First-principles data

HSE06 hybrid DFT run on CaAuZn2, (010) film, about 10 Å thick (on the ordered crystal's own axes), with Sr for the outermost Ca finished: electron work function = 2.37 eV
r2SCAN meta-GGA run on HoTiGe (P4/nmm), (100) surface, 4.0 Å film finished: surface formation energy = 1.45 J/m2
HSEsol run on La2Zn2Al3 (Cmcm, no. 63) finished: N(E) within ~0.4 eV of EF = 0.425 states/eV per atom, arithmetic mean of the Voigt and Reuss shear moduli = 49.73 GPa, Hill Young's modulus EH = 120.5 GPa, isotropic Poisson ratio (VRH) = 0.211
r2SCAN meta-GGA run on PrRuGe (P4/nmm, no. 129) finished: average volume per atom = 21.5 Å³ per atom
r2SCAN meta-GGA run on Y4C5 (Pbam, no. 55) finished: unit-cell parameter a = 6.593 Å, b lattice parameter = 11.97 Å, unit cell dimension c = 3.671 Å
r2SCAN meta-GGA run on Ca2Zn2AsPH2 (Cm, no. 8) finished: average volume per atom = 17.3 Å³ per atom
PBEsol+SOC run on Mn2HfWO8 (Cmmm, no. 65) (remark: not the ground state) finished: maximum atom-resolved spin moment = 3.610 μB, maximum on-site orbital magnetic moment (absolute value) = 0.036 μB
r2SCAN-L run on MgFePO5 (P1), neutral H interstitial, 32-atom cell, from the pure elements (remark: doubtful: it includes the strain energy of another functional's geometry) finished: E_f = -0.41 eV
HSE06 hybrid DFT run on ZrPtZn2 (F-43m), (110) surface, 4.5 Å film finished: N(E) within ~0.2 eV of EF = 0.522 states/eV per atom
HSE06 hybrid DFT run on (10-10) CrFe3Sb4 surface (P-3m1, no. 164), 6.8 Å film (remark: doubtful) finished: electron work function = 4.83 eV
DFT (PBEsol) run on NbMoPt2Al4 (Pmm2), neutral Nb-on-Mo antisite, 32-atom cell, from the pure elements (remark: doubtful: a reported test of magnetic order or of stability may not show what is said of it) finished: E_f = -0.56 eV
DFT-LDA run on Ti4CuSi4 (C2/m, no. 12) (remark: doubtful: it includes the strain energy of another functional's geometry) finished: formation energy = -0.75 eV/atom
HSEsol run on W2TiMoSi4 (Pmm2, no. 25), chromium dopant on a tungsten site (site 3 of 4), 1 in 8 finished: N(E) within ~0.4 eV of EF = 0.350 states/eV per atom
r2SCAN meta-GGA run on ScHfPt4In2 (P-6m2, no. 187), titanium dopant on a hafnium site, 1 in 4 finished: N(E) within ~0.4 eV of EF = 0.509 states/eV per atom
r2SCAN meta-GGA run on CdZn3S3Te (Cm), Bi substituting for S (site 3 of 3), 1 in 12 finished: unit-cell parameter a = 15.21 Å, b lattice parameter = 3.965 Å, unit cell dimension c = 7.071 Å, average distance from the dopant site to its 4 nearest neighbors = 2.635 Å, per-atom volume change ΔV/V0 = 2.597 %
sX-LDA run on Ba2AuSb, (110) film, about 12 Å thick (on the ordered crystal's own axes), with Bi for the outermost Sb finished: computed energy band gap = 0.41 eV
HISS run on RhCo2Pt, (100) film, about 7 Å thick finished: computed energy band gap = 0.00 eV
DFT (PBEsol) run on Fe2RhPd (P4/mmm, no. 123), lithium dopant on a palladium site, 1 in 8 finished: N(E) within ~0.4 eV of EF = 0.888 states/eV per atom, total spin magnetic moment of the cell = 0.000 μB, maximum atom-resolved spin moment = 2.833 μB
r2SCAN meta-GGA run on (110) PbSn2SSe2 surface (I4/mmm, no. 139), 5.9 Å film finished: E_vac − E_VBM = 4.14 eV
DFT (PBEsol) run on HfTiIr4Ga2 (Cmmm) finished: formation energy = -0.78 eV/atom
DFT (PBEsol) run on CuInS2 (R3m, no. 160), neutral sulfur vacancy (next to 3 Cu and 1 In), 28-atom cell finished: computed HOMO-LUMO energy gap ΔEHL = 0.163 eV
r2SCAN meta-GGA run on RbNiInCl6 (P312), (11-20) surface, 12.7 Å film finished: maximum atom-resolved spin moment = 1.626 μB
HSE12s run on Ta2W2S7Se (Cm) finished: N(E) within ~0.4 eV of EF = 0.196 states/eV per atom
optB88-vdW run on half-Heusler MgNiSb, indium dopant on a magnesium site, 1 in 8 finished: substitution energy E_sub = 0.79 eV